Calculated properties

Formula & System & Method & Remark & E$_{seg}$ relative to a substitutional site in bulk W (negative if bound) [eV] \\
\hline
Si located at the Σ7 (321)[$\bar{1}$11] symmetrical tilt grain boundary in body-centred cubic W & solute on the W site 0.7 Å away from the interface plane, boundary area of 0.94 nm² per solute atom & r2SCAN & this method missed its lab check & -0.38 \\